formula	symmetry	system	functional	remark	result
Al	Fm-3m, cubic	unsupported 0.69-nm-thick nanosheet with (111) faces, made, thickness: 3 atomic layers, top-side adsorbate: ordered Cl at 7.3 atoms/nm², temperature: 300 K, transport direction: [10-1], partitioning: atomic-sphere projection	r2SCAN	partly reconstructed from the ideal cut; the adsorbed atoms are so close that they probably repel and overlap	share of the ballistic conductance (on the adsorbed Cl) 6.3 %; share of the ballistic conductance (layer 1 from the top) 28.3 %; share of the ballistic conductance (layer 2 from the top) 32.2 %; share of the ballistic conductance (layer 3 from the top) 33.2 %
gaseous PtF3	-	name: platinum trifluoride	ωB97M-V without VV10//ωB97X-D3(BJ)	not checked against measurements	mean static electronic polarizability 5.65 Å³